CCSD(T)//ωB97X-D3(BJ) gives the gas-phase dissociative electron attachment e⁻ + PhEt → C8H9⁻ (SMILES C[CH]c1ccccc1) + H (parent molecule: ethylbenzene) (remark: not checked against measurements) a 0 K thermochemical threshold energy of 2.93 eV. B2GP-PLYP-D3(BJ)//ωB97X-D3(BJ) gives the PbCl2⁻ + Cl dissociation channel of electron attachment to an isolated PbCl3 molecule (remark: not checked against measurements) a 0 K thermochemical threshold energy of -0.76 eV. B2GP-PLYP-D3(BJ)//ωB97X-D3(BJ) gives the gas-phase dissociative ionization e⁻ + ZrCpH3 → ZrCpH2 + H⁺ + 2 e⁻ (remark: not checked against measurements) a 0 K thermochemical threshold energy of 16.62 eV. PBE0-D3(BJ)//ωB97X-D3(BJ) gives the reaction Ga(NH2)3(g) + e⁻ → Ga(NH2)2(g) + NH2⁺(g) + 2e⁻ (remark: not checked against measurements) a 0 K thermochemical threshold energy of 14.78 eV. ωB97M-V//ωB97X-D3(BJ) predicts that electron-impact ion-pair formation from gas-phase SiHFCl2 giving SiHCl2⁺ and F⁻ (remark: not checked against measurements) has a 0 K thermochemical threshold energy of 11.01 eV. r2SCAN-D4//ωB97X-D3(BJ) predicts that electron-impact ion-pair formation from gas-phase CF3I giving CF2I⁺ and F⁻ (remark: not checked against measurements) has a 0 K thermochemical threshold energy of 9.86 eV. PBE0-D3(BJ)//ωB97X-D3(BJ) predicts that the gas-phase dissociative electron attachment e⁻ + MoO2Et → MoO2 + C2H5⁻ (remark: not checked against measurements) has a 0 K thermochemical threshold energy of 3.46 eV. r2SCAN-D4//ωB97X-D3(BJ) gives the gas-phase ion-pair formation e⁻ + pyridine → C5H4N⁺ (SMILES [c]1ccncc1) + H⁻ + e⁻ (remark: not checked against measurements) a 0 K thermochemical threshold energy of 12.22 eV. B2GP-PLYP-D3(BJ)//ωB97X-D3(BJ) predicts that the gas-phase dissociative ionization e⁻ + PtMe → Pt + CH3⁺ + 2 e⁻ (remark: not checked against measurements; a ground state's spin is unsure) has a 0 K thermochemical threshold energy of 12.76 eV. r2SCAN-D4//ωB97X-D3(BJ) gives F-atom loss on electron ionization of gaseous SiF3(OH) (products: SiF2(OH)⁺ + F + 2 e⁻) (remark: not checked against measurements) a 0 K thermochemical threshold energy of 15.21 eV. B2GP-PLYP-D3(BJ)//ωB97X-D3(BJ) gives the gas-phase dissociative ionization e⁻ + PO(OMe) → P(OMe) + O⁺ + 2 e⁻ (remark: not checked against measurements) a 0 K thermochemical threshold energy of 20.68 eV. CCSD(T)//ωB97X-D3(BJ) predicts that the appearance of H⁺ from gaseous PH2 under electron impact (co-products: PH + 2 e⁻) (remark: not checked against measurements) has a 0 K thermochemical threshold energy of 16.84 eV. r2SCAN-D4//ωB97X-D3(BJ) predicts that the gas-phase dissociative electron attachment e⁻ + InMeCl → InMe⁻ + Cl (remark: not checked against measurements) has a 0 K thermochemical threshold energy of 2.69 eV. ωB97M-V//ωB97X-D3(BJ) predicts that the gas-phase ion-pair formation e⁻ + TaCl4(NHtBu) → TaCl4⁻ + NHtBu⁺ (rearranged) + e⁻ (remark: not checked against measurements; a ground state's spin is unsure) has a 0 K thermochemical threshold energy of 6.37 eV. CCSD(T)//ωB97X-D3(BJ) predicts that dissociative electron attachment to gas-phase ZrBr4 yielding Br⁻ and ZrBr3 (remark: not checked against measurements) has a 0 K thermochemical threshold energy of 0.93 eV. B2GP-PLYP-D3(BJ)//ωB97X-D3(BJ) gives PF3⁻ formation from Mo(CO)2(PF3) by gas-phase DEA with loss of neutral Mo(CO)2 (remark: not checked against measurements; a ground state's spin is unsure) a 0 K thermochemical threshold energy of 3.03 eV. ωB97M-V//ωB97X-D3(BJ) gives the ionizing electron–Pb(OH) collision yielding OH⁺ + Pb + 2e in the gas phase (remark: not checked against measurements; an atom's spin-orbit lowering may be too small) a 0 K thermochemical threshold energy of 15.81 eV. B2GP-PLYP-D3(BJ)//ωB97X-D3(BJ) predicts that the gas-phase dissociative ionization e⁻ + Hacnac → CH3NHC(CH2)CHC(O)CH3⁺ (rearranged) + H + 2 e⁻ (parent molecule: 4-methylamino-3-penten-2-one) (remark: this method's mean absolute error is over its lab check's limit) has a 0 K thermochemical threshold energy of 10.79 eV. PBE0-D3(BJ)//ωB97X-D3(BJ) predicts that the gas-phase dissociative electron attachment e⁻ + Zr(MeCp)Me(OMe) → Zr(MeCp)(OMe)⁻ + CH3 (remark: not checked against measurements; a ground state's spin is unsure) has a 0 K thermochemical threshold energy of 2.62 eV. ωB97M-V//ωB97X-D3(BJ) predicts that the gas-phase ion-pair formation e⁻ + Ni(CO)3(PMe3) → Ni(CO)3⁻ + PMe3⁺ + e⁻ (remark: not checked against measurements; the double hybrid and the other functionals disagree) has a 0 K thermochemical threshold energy of 8.21 eV. PBE0-D3(BJ)//ωB97X-D3(BJ) gives the gas-phase dissociative ionization e⁻ + AsH(iPr) → AsH + iPr⁺ + 2 e⁻ (remark: not checked against measurements) a 0 K thermochemical threshold energy of 9.62 eV. PBE0-D3(BJ)//ωB97X-D3(BJ) gives electron-impact ion-pair formation from gas-phase TeOF giving TeF⁺ and O⁻ (remark: not checked against measurements) a 0 K thermochemical threshold energy of 11.64 eV. ωB97M-V//ωB97X-D3(BJ) gives the gas-phase ion-pair formation e⁻ + SiMe2(iBu) → SiMe2⁻ + iBu⁺ (rearranged) + e⁻ (remark: not checked against measurements) a 0 K thermochemical threshold energy of 8.48 eV. r2SCAN-D4//ωB97X-D3(BJ) gives the gas-phase dissociative ionization e⁻ + CF3CF=CHF → CHF=CF⁺ + CF3 + 2 e⁻ (parent molecule: (Z)-1,2,3,3,3-pentafluoropropene) (remark: a ground state's spin is unsure) a 0 K thermochemical threshold energy of 14.23 eV. r2SCAN-D4//ωB97X-D3(BJ) predicts that the appearance of H⁺ from gaseous SiHCl under electron impact (co-products: SiCl + 2 e⁻) (remark: not checked against measurements) has a 0 K thermochemical threshold energy of 16.57 eV. CCSD(T)//ωB97X-D3(BJ) predicts that electron-impact ion-pair formation from gas-phase SnHBr3 giving SnBr3⁺ and H⁻ (remark: not checked against measurements) has a 0 K thermochemical threshold energy of 10.36 eV. r2SCAN-D4//ωB97X-D3(BJ) gives the gas-phase ion-pair formation e⁻ + SiMe3(SH) → SiMe3⁺ + SH⁻ + e⁻ (remark: not checked against measurements) a 0 K thermochemical threshold energy of 7.96 eV. r2SCAN-D4//ωB97X-D3(BJ) predicts that the gas-phase ion-pair formation e⁻ + VCl3(SMe) → VCl2(SMe)⁺ (rearranged) + Cl⁻ + e⁻ (remark: not checked against measurements) has a 0 K thermochemical threshold energy of 8.30 eV. PBE0-D3(BJ)//ωB97X-D3(BJ) gives F-atom loss on electron ionization of gaseous InF3(C2H4) (products: InF2(C2H4)⁺ + F + 2 e⁻) (remark: not checked against measurements) a 0 K thermochemical threshold energy of 12.23 eV. B2GP-PLYP-D3(BJ)//ωB97X-D3(BJ) gives Re–O bond cleavage on electron attachment to gas-phase ReO giving O⁻ and neutral Re (remark: not checked against measurements; a ground state's spin is unsure; lacks the spin-orbit correction) a 0 K thermochemical threshold energy of 3.70 eV. PBE0-D3(BJ)//ωB97X-D3(BJ) gives the gas-phase dissociative electron attachment e⁻ + EtCpH → C5H5⁻ (SMILES [C]1=CC=CC1) + C2H5 (parent molecule: 1-ethylcyclopentadiene) (remark: not checked against measurements) a 0 K thermochemical threshold energy of 3.35 eV. CCSD(T)//ωB97X-D3(BJ) predicts that the gas-phase dissociative electron attachment e⁻ + AlH2Ph → AlHPh + H⁻ (remark: not checked against measurements) has a 0 K thermochemical threshold energy of 2.92 eV.